Simulation summary

Crystal & Space group & Case & Functional & Result & expt. \\
\hline
Ir2WO6 & P42/mnm & - & r2SCAN & density 11.19 g/cm³; energy above competing phases 130 meV/atom; cohesive energy 5.71 eV/atom; states at Fermi level 0.11 per eV per atom & - \\
langbeinite-type Cs2Ni2Mo3O12 & - & temperature: 300 & r2SCAN+U & share of the heat-carrying phonons' scattering that is by four-phonon collisions at 300 K by the Boltzmann equation in r2SCAN+U 24.0 %; free path beyond which half of the heat is carried at 300 K by the Boltzmann equation in r2SCAN+U 21.6 nm & - \\
Ba3ScN3 & C2/m & - & r2SCAN & net moment 0.00 μB/atom & - \\
RbKFe2Si2O8 & P21 & - & r2SCAN+U+rVV10 & energy of formation -2.42 eV/atom & - \\
CaTiGeO5 & C2/c & - & HSE06+D3 & net moment 0.00 μB/atom & - \\
MgGe3Te4 & R3m & temperature: 300 & r2SCAN+rVV10 & lattice thermal conductivity along c at 300 K by the Boltzmann equation in r2SCAN 2.30 W/(m K) & - \\
SnGeSeS & Pmc21 & - & r2SCAN+rVV10 & density 5.23 g/cm³; energy above competing phases 15 meV/atom; cohesive energy 3.70 eV/atom & - \\
LiY3ZnAs4 & R3m & - & r2SCAN+rVV10 & volume 21.9 Å³/atom & - \\
barium hexaboride (BaB6) & Pm-3m & - & r2SCAN & density 4.32 g/cm³; energy above competing phases -503 meV/atom; cohesive energy 6.10 eV/atom; states at Fermi level 0.01 per eV per atom & density = 4.32 g/cm³ \\
Ti8N7 & P-3m1 & - & r2SCAN & density 5.31 g/cm³; energy above competing phases 27 meV/atom; cohesive energy 6.58 eV/atom; states at Fermi level 0.41 per eV per atom & - \\
Na2B14P2O5N14H2 & P-1 & - & G0W0 with the Bethe-Salpeter equation (from r2SCAN) & theoretical optical gap by G0W0 and the Bethe-Salpeter equation 5.85 eV; energy of the lowest direct exciton by G0W0 and the Bethe-Salpeter equation 5.94 eV; theoretical binding energy of the exciton that the optical gap counts 0.87 eV & - \\
Sn2SbTe2 & Pmn21 & - & r2SCAN+rVV10 & shear modulus 25 GPa; Young's modulus 61 GPa & - \\